| crystal | space group | functional | remark | formation energy [eV atom⁻¹] | observed |
|---|---|---|---|---|---|
| NiCuAl2 | P4/mmm | r2SCAN meta-GGA | - | -0.48 | - |
| MoRu2Al | P4/mmm | DFT (PBEsol) | - | -0.26 | - |
| Ag2CuAl | I-4m2 | DFT-LDA | - | -0.09 | - |
| ScCu2 | I4/mmm | PET-OMAD-S (machine-learned potential) | - | -0.25 | - |
| RhIrAgCu | P3m1 | revPBE | - | 0.15 | - |
| TiAgIn2 | P3m1 | r2SCAN meta-GGA | - | 0.10 | - |
| TiAu2In | Fm-3m | DFT (PBEsol) | - | -0.34 | - |
| NbVSi | P3m1 | DFT (PBE) | - | 0.04 | - |
| ordered AlAs0.25P0.75 | P-43m | DFT (PBEsol) | - | -0.53 | - |
| ordered Sc0.5Ga0.25Al0.25N | R3m | PW91 | doubtful: it includes the strain energy of another functional's geometry | -1.45 | - |
| TiO2-II | Pbcn | DFT-LDA | doubtful: it includes the strain energy of another functional's geometry | -3.40 | TiO2 (phase not stated): formation enthalpy -944.7 kJ/mol (298 K) |
| L12 TaIr3 | - | PET-OMAD-S (machine-learned potential) | - | -0.69 | - |
| TiAl2Ru3 | P4/mmm | DFT (PBE) | doubtful: it includes the strain energy of another functional's geometry | -0.68 | - |
| InAlO3 | R3m | MACE-MPA-0 (machine-learned potential) | - | -2.41 | - |
| L12 LaPd3 | - | rSCAN | doubtful: it includes the strain energy of another functional's geometry | -0.83 | - |
| TaSi3C4 | P3m1 | DFT (PBE) | - | -0.07 | - |
| TiAgIr2 | P4/mmm | r2SCAN meta-GGA | - | -0.31 | - |
| CsRb2Cl3 | P-3m1 | PET-OMAD-S (machine-learned potential) | - | -1.95 | - |
| Na5Li3Te4 | P-43m | PET-OMAD-S (machine-learned potential) | - | -0.91 | - |
| CoNiSn2 | P4/mmm | DFT-LDA | - | 0.00 | - |
| Cd2MgS2Se | I-4m2 | WC | doubtful: it includes the strain energy of another functional's geometry | -0.86 | - |
| cadmium dolomite (Mg0.5Cd0.5CO3) | - | r2SCAN meta-GGA | doubtful: it includes the strain energy of another functional's geometry | -1.90 | - |
| half-Heusler TiPdGe | - | PET-OMat-S (machine-learned potential) | - | -0.62 | - |
| InAl2As2Sb | I-4m2 | PET-OMAD-S+D3(BJ) (machine-learned potential) | - | -0.16 | - |